r²SCAN+rVV10 run on GeSe (100) (Pnma)/MgF2 (100) (P42/mnm) finished: W_sep = 0.22 J/m^2, shortest film–substrate distance = 2.94 Å, interface dipole (ID) = 0.01 eV
r²SCAN+rVV10 run on Cu (111)/TiAl-terminated Ti3AlC (001) finished: interfacial spacing d = 2.11 Å
r²SCAN+rVV10 with HSE06 band edges run on IrSi (011) (Pnma) contact to Si (100) (Fd-3m) (remark: this method failed a lab check: a barrier's change between two metals on one substrate) finished: electron Schottky barrier = 0.72 eV, hole Schottky barrier = 0.39 eV; vs observed: IrSi on Si: Schottky barrier for electrons 0.93 eV, Schottky barrier for holes 0.13 eV (p-type)
r²SCAN+rVV10 run on Pt5Se4 (001) (P21/c)/Ta (110) (Im-3m) finished: W_sep = 3.38 J/m^2, shortest film–substrate distance = 2.64 Å, work function difference (Pt5Se4 minus Ta) = 0.39 eV
r²SCAN with HSE06 band edges run on La on SiGe (100) finished: electron Schottky barrier = 0.47 eV, hole Schottky barrier = 0.56 eV
HSE06 + spin-orbit coupling run on InAs/InAs1−xPx (x = 0.1875) interface grown on GaSb(001) finished: conduction band offset ΔEc (positive if lower in InAs) = 0.088 eV, valence band offset ΔEv (positive if lower in InAs0.8125P0.1875) = 0.043 eV, calculated band gap Eg of InAs = 0.263 eV, calculated band gap Eg of InAs0.8125P0.1875 = 0.393 eV
r²SCAN with HSE06 band edges run on ScNi on GaN (0001) (remark: this method failed its lab check) finished: electron Schottky barrier = 0.69 eV, hole Schottky barrier = 2.46 eV
r²SCAN+rVV10 run on I-42d CuBSe2(101) on Pm-3m LaAlO3(110) finished: W_sep = 0.82 J/m^2, shortest film–substrate distance = 1.33 Å, interface dipole (ID) = 0.94 eV